DFT results

Rb2U3ZrO12 (R-3m) / r²SCAN / Bader partial charge averaged over Rb sites 0.93 e / Bader partial charge averaged over U sites 3.04 e / Bader partial charge averaged over Zr sites 2.72 e / Bader partial charge averaged over O sites -1.14 e
Pd3Ag13 (Amm2, No. 38) / r²SCAN / Bader partial charge averaged over Pd sites -0.21 e / Bader partial charge averaged over Ag sites 0.05 e
BaCaAmSbO6 (C2/c, No. 15) / r²SCAN / Bader partial charge averaged over Ba sites 1.57 e / Bader partial charge averaged over Ca sites 1.62 e / Bader partial charge averaged over Am sites 2.06 e / Bader partial charge averaged over Sb sites 3.01 e / Bader partial charge averaged over O sites -1.38 e
PuTa4O11 (P6322, No. 182) / r2SCAN+U / Bader partial charge averaged over Pu sites 2.11 e / Bader partial charge averaged over Ta sites 2.98 e / Bader partial charge averaged over O sites -1.28 e
Ta6MoIr (I4/mmm, No. 139) / r²SCAN / Bader partial charge averaged over Ta sites 0.39 e / Bader partial charge averaged over Mo sites -0.38 e / Bader partial charge averaged over Ir sites -1.94 e
LaY3Al4O12 (R32, No. 155) / r²SCAN / Bader partial charge averaged over La sites 2.13 e / Bader partial charge averaged over Y sites 2.24 e / Bader partial charge averaged over Al sites 2.59 e / Bader partial charge averaged over O sites -1.60 e
RbMoO2F3 (Imma, No. 74) / r²SCAN / Bader partial charge averaged over Rb sites 0.94 e / Bader partial charge averaged over Mo sites 2.91 e / Bader partial charge averaged over O sites -0.85 e / Bader partial charge averaged over F sites -0.71 e
K2P2S6 (Immm, No. 71) / r2SCAN+rVV10 / Bader partial charge averaged over K sites 0.85 e / Bader partial charge averaged over P sites 1.75 e / Bader partial charge averaged over S sites -0.87 e
CsNbMoO6 (P3, No. 143) / r²SCAN / Bader partial charge averaged over Cs sites 0.93 e / Bader partial charge averaged over Nb sites 2.79 e / Bader partial charge averaged over Mo sites 2.82 e / Bader partial charge averaged over O sites -1.09 e
C12H12CdN10O2 (P21/c) / r2SCAN+rVV10 / Bader partial charge averaged over Cd sites 1.35 e / Bader partial charge averaged over C sites 0.35 e / Bader partial charge averaged over O sites -1.27 e / Bader partial charge averaged over N sites -0.63 e / Bader partial charge averaged over H sites 0.27 e
SrCaCuSb2 (Cmc21, No. 36) / r2SCAN+rVV10 / Bader partial charge averaged over Sr sites 1.41 e / Bader partial charge averaged over Ca sites 1.35 e / Bader partial charge averaged over Cu sites -0.14 e / Bader partial charge averaged over Sb sites -1.31 e
Th2RuPt3Si4 (P-4m2, No. 115) / r²SCAN / Bader partial charge averaged over Th sites 1.92 e / Bader partial charge averaged over Ru sites -0.80 e / Bader partial charge averaged over Pt sites -1.96 e / Bader partial charge averaged over Si sites 0.71 e